DFT results

At the PBE level, LiNiO2 (space group I41/amd) shows a DOS within ~0.2 eV of EF of 0.313 states/eV per atom.